First-principles data

| formula | space group | system | theory | remark | result |
|---|---|---|---|---|---|
| NbRuCoNi | Pmmm | neutral Nb-on-Co antisite, 32-atom cell, from the pure elements | r2SCAN meta-GGA | doubtful: it includes the strain energy of another functional's geometry | E_f 1.28 eV |
| orthorhombic PdIrTe3(110) | Cmc21, no. 36 | 8.0 Å thin film | r2SCAN meta-GGA | - | density of states N(E) averaged over approximately E_F ± 0.2 eV 0.535 states/eV per atom |
| orthorhombic Rh3Ga | Pmmn, no. 59 | - | PET-OMat-S (machine-learned potential) | - | heat of formation -0.28 eV/atom |
| BaCaRh6Ge4 | P6/mmm | - | HSEsol | doubtful: the cell and its end members may not have kept one structure | formation energy referenced to the P6/mmm phases of BaRh3Ge2 and CaRh3Ge2 11.82 meV per atom |